{"compound": "GeI₂LaY", "space_group": "R3m", "system": "free-standing 2D crystal, 2L", "method": "PBE+D3(BJ)", "remark": "doubtful", "CBM depth below vacuum [eV]": 4.72}
{"compound": "Al₃As₄Ga₂Sb", "space_group": "R3m", "method": "PBE+D4", "remark": "doubtful: it includes the strain energy of another functional's geometry", "formation energy per atom [eV per atom]": -0.30}
{"compound": "AsGa₃P₂(010) slab", "space_group": "Imm2", "system": "11.8 Å thick", "method": "SCAN", "valence band maximum below the vacuum level [eV]": 5.38}
{"compound": "HfTiSi₂ (hafnium titanium silicide)", "space_group": "Pmc2₁", "system": "(110)-oriented surface, 9.0 Å thick", "method": "PBEsol", "remark": "doubtful: it includes the strain energy of another functional's geometry", "surface energy γ [J/m2]": 2.29}